First-principles data

r2SCAN, for the best-conducting or the mean polarisation gives Dy2Sc3S6 (C2/c) an energy of the lowest-lying plasmon mode for the most conducting or the mean polarization of 2.07 eV.